Calculated properties

## NiCoRu₂Ge₄(010) slab [Cm], 9.3 Å thick film
HSEsol results
calculated band gap Eg: 0.00 eV

## Hg₃Zn₃Cd₂S₆Se₂ [P1]
PBE0 results
calculated band gap Eg: 2.22 eV

## Al₅P₂Sb₃(112̄0) slab [R3m], 6.2 Å thick film
HSE03 results
calculated band gap Eg: 0.51 eV

## Ta₂NbTi₅C₆ [Amm2]
HSEsol results
calculated band gap Eg: 0.00 eV